With r2SCAN+U, we obtain for monoclinic Li$_3$Co$_3$FeO$_8$ (C2/m, monoclinic) a formation energy relative to the convex hull of 65 meV per atom and a density of 4.93 g/cm3. With r2SCAN+U, we obtain for orthorhombic NaCuNi$_2$F$_8$ (Cmmm, orthorhombic) a total magnetic moment per atom of 0.00 μB/atom.